In-Ga-Zn oxide (amorphous, 1:4:1 metal atomic ratio), In atom (with a share of the trapped electrons; neighbours O at 2.05, 2.14, 2.34 and 2.41 Å; nearest metal Ga at 2.78 Å; 1.84 Å from the defect) at an O vacancy (charge 0; the missing O was bonded to 3 In and 1 Ga; nearest metals Ga at 1.6 Å, In at 1.8 Å, In at 2.6 Å, In at 2.7 Å and Ga at 3.2 Å) by DFT-r2SCAN (remark: a learned potential made the glass) -> defect-induced increase in the s-electron population of the atom's sphere 0.09
Co diffusion along the Σ17 (410)[001] symmetric tilt grain boundary in fcc Cu by RPBE (remark: the same calculation in r2SCAN missed its lab check) -> segregation energy relative to the most stable site in bulk Cu (negative = favourable) -0.01 eV
niobium mononitride in P-6m2, no. 187, vacancy-assisted Sn migration, on Nb's site, paired with a vacancy of Nb, rich limits set by the pure elements or spontaneous vacancies, ignoring other compounds by PBEsol on r²SCAN geometries (remark: the same calculation in r2SCAN missed its lab check; diffusion in real samples may be far faster) -> activation energy of diffusion with equilibrium vacancies, Nb-rich 6.58 eV, activation energy of diffusion with equilibrium vacancies, N-rich 3.92 eV
In-Ga-Zn oxide (amorphous, 2:1:3 metal atomic ratio), O atom (bonded to 3 In; 2.67 Å from the defect) at interstitial H (charge -1; as H on metal; nearest metals In at 1.9 Å, In at 2.0 Å, In at 3.0 Å, Zn at 3.5 Å and Zn at 3.6 Å) by LAK on r²SCAN geometries (remark: such values missed their lab check; a learned potential made the glass; usually not the lowest form at this charge; includes a lasting rearrangement of the glass) -> C_Q(¹⁷O) 4.83 MHz
reaction Zr(CH3O)(MeCp)2(CH3)* → Zr(CH3O)(MeCp)2(CH2)* + H* on Si-terminated ZrSi2(021) (axes c < a < b) by r²SCAN+rVV10//rev-vdW-DF2 (remark: the same calculation in rev-vdW-DF2 missed its lab check) -> activation barrier relative to the adsorbed reactant 0.85 eV, apparent activation energy relative to the gas-phase reactant -0.78 eV
first transition state in the aqueous cleavage of the Si-N bond of Si(OSiH3)3-NHSiH3 (a cluster model of silicon oxynitride) by water (helped by NH3), 3 further explicit waters, etchant at 1 mol/L, associative path; at this point: Si-O forms by ωB97M-V/SMD//B3LYP-D4 -> Si(central)–N(leaving) Wiberg index 0.79, central Si atomic charge (IAO) 1.83 e, IAO charge on the leaving N -1.17 e, Si-O Wiberg bond order (forming bond) 0.22
hydroxylated monoclinic HfO2(-111) with terminal and bridging OH densities of 2.3 and 2.3 nm⁻² respectively, band of the antisymmetric Hf-O stretch of O bonded to three Hf and Ru (one mode per cell) at the reacting site after the step O-H* + Ru(EtCp)(dmpd) → O-Ru(EtCp)* + Hdmpd (dmpd = 2,4-dimethylpentadienyl), 1.3 nm² cell by DFT-PBEsol (remark: the product may have lower forms) -> average length of the stretching bonds 2.137 angstrom
C2H4_ad → 2 CH2_ad on Ir(100) by optB88-vdW//rev-vdW-DF2 (remark: not checked against measurements) -> reaction energy with each species adsorbed separately 0.02 eV